Calculated properties

Crystal & Space group & System & Theory & Remark & Result \\
\hline
reaction RuCp2(g) + 2.024 Al(CH3)3(g) → RuAl(s) + 1.024 Al(CH3)2Cp(g) + 4/3 CpH(g) + 47/21 CH4(g) & - & - & ωB97M-V with measured sublimation enthalpies and rev-vdW-DF2's formation energy of the solid & this method missed its lab check & ΔH_298K for the reaction -1.75 eV \\
gas-phase ion-pair formation e⁻ + Ta(NMe2)5 → Ta(NMe2)4⁺ + NMe2⁻ + e⁻ & - & - & r2SCAN-D4//ωB97X-D3(BJ) & not checked against measurements & Eth (thermochemical, 0 K) 6.58 eV \\
amorphous mixed oxide of indium, gallium and zinc in the atomic proportions 4:2:3 & - & Zn atom (bonded to 4 O; to 5 O without the defect; 2.43 Å from the defect) at an O vacancy holding one H (charge +1; as H on metal; the missing O was bonded to 3 In and 1 Zn; nearest metals In at 2.1 Å, In at 2.3 Å, Zn at 2.4 Å, In at 2.7 Å and Zn at 3.1 Å) & r²SCAN & such values missed their lab check; a learned potential made the glass & ⁶⁷Zn C_Q 38.6 MHz; EFG asymmetry parameter η 0.77 \\
B-doped wurtzite AlN (25% of cations replaced), dopants in full columns along [0001] & - & stress-free, Al36B12N48 cell & r2SCAN+rVV10 & - & average Bader charge of Al 2.50 e; average Bader charge of B 2.20 e; average Bader charge of N -2.42 e \\
OH-terminated amorphous HfO2 (6.7 OH nm⁻²) & - & C atom (in C8H25N4Zr; bonded to 3 H and N; one of 8 alike) of reacted Zr(NMe2)4 (turned into C8H25N4Zr (with H from the slab, on Hf and O)), coverage 0.84 per nm² & r2SCAN ΔSCF on r2SCAN+rVV10 geometries & its lab check passed, but had no case like this; one small patch, and a learned potential made the glass; other products may be lower & C 1s core-level binding energy (CLBE, from the surface's pre-adsorption vacuum level, aligned to one measured peak) 290.40 eV \\
single gas-phase pair of neutral Kr and Tc atoms & - & lowest electronic state found, spin-unrestricted & scalar-relativistic r2SCAN & - & twice the total spin projection (2S_z) at 2.2 Å 5; twice the total spin projection (2S_z) at 2.4 Å 5; twice the total spin projection (2S_z) at 2.6 Å 5; twice the total spin projection (2S_z) at 2.8 Å 5; twice the total spin projection (2S_z) at 3 Å 5 \\
amorphous mixed oxide of indium, gallium and zinc in the atomic proportions 1:1:4 & - & O atom (neighbours Ga at 1.82 Å (which has 4 O), Zn at 1.97 Å (4 O), In at 2.08 Å (6 O)), defect-free, quenched sample 4, 1 eV broadening, energy scale calibrated to ZnO's measured peak & r2SCAN with half a core hole & not checked against measurements; a learned potential made the glass & O K-edge XANES peak height (absolute cross section, peak 1 of 4) 0.95 Mb; O K-edge XANES peak height (absolute cross section, 2nd of 4 peaks) 1.09 Mb; absolute height of the 3rd of 4 oxygen K-edge absorption peaks 0.65 Mb; O K-edge absorption cross section at the 4th of 4 peaks 0.47 Mb \\
amorphous GeO2 & - & reaction Ge-O + HF → Ge-F + H-O of one molecule with one Ge-O bond, at one 1.73 Å bond picked for a low transition state, with the attacked Ge bonded to 4 O, and the leaving O to 2 Ge at an angle of 130° to the bond & transition-state theory on r2SCAN+rVV10 & not checked against measurements; a learned potential made the glass; other bonds change too; may be several orders of magnitude too high; rough, as the saddle's unstable mode wasn't resolved; the attacked bond doesn't fully break; no tunnelling or back reaction & log10 rate coefficient (s⁻¹, molecule already at the bond, 25 °C) 6.3; decadic logarithm of the rate in s⁻¹, normalised per bond, with the dissolved molecules in equilibrium with 1 bar of gas at 25 °C 6.3 \\
cyclo[CH(SiCl)CHCHCHCH] adsorbed on Mo/Si-terminated tetragonal MoSi2(110) & - & - & rev-vdW-DF2 & - & net adsorbate charge (Bader partitioning of the electron density) -1.48 e; Δφ on adsorption at 1.25 nm² per adsorbate -0.06 eV; highest-frequency harmonic mode of the adsorbate 3076 1/cm \\
α-cristobalite SiO2(101) with 4.9 NH2 per nm² & - & band of the scissor of NH2 bonded to Hf and Si (one mode per cell) at the reacting site after the step N-H* + Hf(NEtMe)4 → N-Hf(NEtMe)3* + HNEtMe, 1.6 nm² cell & rev-vdW-DF2 & such values missed their lab check in r2SCAN+rVV10; one of several forms of this termination; the product may have lower forms & harmonic normal-mode frequency 1562 1/cm \\
Ir(111), with a quarter layer of O in fcc hollows (2×2) & - & C atom (bonded to O and Co; one of 6 alike) of intact adsorbed dicobalt hexacarbonyl tert-butylacetylene, coverage 0.98 per nm² & r2SCAN on r2SCAN+rVV10 geometries & at best metastable, as a reacted form is lower & Q_Bader of C (ground state) 1.04 e; QTAIM charge of C in the presence of the core hole, including the hole's charge 0.39 e; gain in QTAIM electron population of the adsorbate due to the core hole (exaggerates the charge transfer) 0.87; full span of initial-state C 1s XPS shifts within the set of like atoms (highest − lowest) 0.49 eV \\
fluorinated silica glass (SiOF) at 7 at.% F (simulated as Si36F8O68) & - & one Ar atom, at one cell's lowest site, centred 3.15 Å from the nearest atom of the undisturbed glass, closest contact Ar to F 3.17 Å & r2SCAN on r2SCAN+rVV10 geometries & not checked against measurements; the glass is a bond-switching model & E(host + dissolved gas) − E(host) − E(free gas) -0.09 eV \\
K2SnBi & Pbcm & r2SCAN structure, axes c < a < b & GGA-PBEsol & without dispersion, so weakly bound layers or chains may lie too far apart & average carrier speed at the Fermi level 6.78 ×10⁵ m/s \\
H transfer from adsorbed CH3CH2CH2 to the Ni/Si-terminated NiSi(010) surface (unit cell with b < a < c) to give CH3CH2CH* and H* & - & - & RPBE//rev-vdW-DF2 & not checked against measurements & reaction energy relative to isolated adsorbed species, without coadsorbate interactions 0.00 eV \\
In-doped wurtzite AlN with In on 8.33% of cation sites & - & (0001) film at -1% biaxial strain, one quasi-random Al44In4N48 cell, lowest unconstrained path found for polarization reversal in 48 formula units & GGA-PBEsol & not checked against measurements & polarization switching barrier 95.7 meV per formula unit \\
CH3F(a) → CH3(a) + F(a) on the Rh(211) facet & - & - & harmonic transition-state theory on rev-vdW-DF2 & this method missed its lab check on barriers & log10 of the forward rate constant in s⁻¹ at 200 °C 2.4; log10 of the forward rate constant in s⁻¹ at 300 °C 3.9; log10 of the forward rate constant in s⁻¹ at 400 °C 5.1; log10(k_rev/s⁻¹) at 300 °C, per site at unit coverages -5.7; log10 of the reaction probability per gas-surface collision at 300 °C -7.7 \\
amorphous indium-gallium oxide (1:2 In:Ga) & - & O atom (bonded to 3 Ga; 2.56 Å from the defect) at interstitial H (charge -1; as a hydroxyl; nearest metals Ga at 2.3 Å, Ga at 2.5 Å, In at 2.7 Å, Ga at 2.9 Å and In at 3.1 Å) & r²SCAN & such values missed their lab check; a learned potential made the glass; metals trap two of the electrons, and in HSE06 such forms are almost never as stable as charge +1 & ¹⁷O quadrupole coupling constant (C_Q) 4.60 MHz; EFG asymmetry parameter η 0.50 \\
amorphous Ta2O5 with 4.7 OH per nm², carrying the product of O-H* + MoF6 → O-MoF5* + HF & - & reaction MoF5* + H2 → MoHF4* + HF, 1.27 nm² cell & r2SCAN+rVV10 & not checked against measurements; a lower path may exist; one patch of a glass that a learned potential made; the precursor's own reaction is doubtful; the slab has a lower form & transition-state energy relative to the adsorbed state 1.39 eV; TS energy relative to separated reactants 1.31 eV \\
bare Ru(0001) & - & reaction TiCl4 → TiCl4* (between the inhibitors) at a full inhibitor layer of bis(dimethylamino)dimethylsilane (bound by SiMe2(NMe2)2 → SiC6H17N2* + ½ H2; 1.9 per nm²), 1.57 nm² cell, gas at 10 Pa & transition-state theory on r2SCAN+rVV10 & not checked against measurements; from a constrained structure, not a true saddle; other bonds change too; the inhibitors move aside, over an unknown barrier; the top may be a constrained point on the way into the layer; with estimated vibrations & log10 of the reverse rate constant in s⁻¹ at 250 °C 0.2 \\
breaking of the Si-Sn bond in a cluster model of SiGeSn, Si(OH)3-SnH3, on reaction with HF in the aqueous phase & - & 3 further explicit waters, etchant at 1 mol/L, associative path & B3LYP-D4/C-PCM & this method missed its lab check & free energy rise between the two structures that determine the ωB97M-V barrier (25 °C) 57.3 kJ/mol \\
hydroxylated α-Al2O3(0001) (15.3 bridging OH/nm²) & - & ordered monolayer of the silanetriol C6H8O3Si (O-H* + R-Si(OH)3 → O-Si(OH)2R* + H2O, R = phenyl), 5.11 molecules per nm², 2 per cell & optB88-vdW on rev-vdW-DF2 geometries & this kind of calculation missed its lab check; such changes were mostly too negative; the silanes aren't cross-linked & work function change upon coating (vacuum level shift, no band bending) 1.15 eV \\
wurtzite GaN with La on 16.7% of the cation sites & - & (0001) film at -1% biaxial strain, one quasi-random Ga40La8N48 cell, uniform polarization reversal through the layered hexagonal structure & r2SCAN+rVV10 & not checked against measurements & polarization switching barrier 467.2 meV per formula unit; energy of the switched state referenced to the as-built state, dopants staying on the same sites 11.1 meV per formula unit; spontaneous polarization Ps (half the switched charge along c) 124.6 μC/cm2 \\
gaseous PtCp(OH) & - & name: (cyclopentadienyl)(hydroxo)platinum & B2GP-PLYP-D3(BJ)//ωB97X-D3(BJ) & - & S–T gap E_triplet − E_singlet (without ZPVE) 0.62 eV \\
the reaction Ni(acac)* → Ni(CH3C(O)CC(CH3)O)* + H* on Al/Ni-terminated NiAl(110) & - & acac: acetylacetonate & harmonic transition-state theory on r2SCAN+rVV10//rev-vdW-DF2 & the same calculation in rev-vdW-DF2 missed its lab check on barriers; the barrier may be too low, as DFT didn't follow the whole path & log10 of the forward rate constant in s⁻¹ at 200 °C 1.3; log10 of the forward rate constant in s⁻¹ at 300 °C 3.4; log10 of the forward rate constant in s⁻¹ at 400 °C 4.9; log10(k_rev/s⁻¹) at 300 °C, per site at unit coverages 3.8 \\